* TaNb$_3$Mn$_4$ intermetallic [No. 123]: r2SCAN n(Ta 5d) per atom summed over filled states 4.0, occupied Ta 5d band centre relative to E$_F$ -2.89 eV, n(Nb 4d) per atom summed over filled states 4.3, occupied Nb 4d band centre relative to E$_F$ -2.82 eV, n(Mn 3d) per atom summed over filled states 5.9, occupied Mn 3d band centre relative to E$_F$ -1.94 eV
* CaTi$_2$WO$_8$ (calcium titanium tungsten oxide) [No. 12]: r2SCAN energy above the convex hull 121 meV per atom, cohesion energy 6.49 eV/atom, density ρ 5.14 g/cm³, spin-orbit-corrected formation energy per atom -2.975 eV/atom